Crystal & Case & Method & Remark & Energy of mixing from GeTiO3 and MgTiO3 as such sheets [meV/atom] \\
\hline
MgGeTi₂O₆ & 2D slab & DFT (LDA) & doubtful: it includes the strain energy of another functional's geometry & -33.68 \\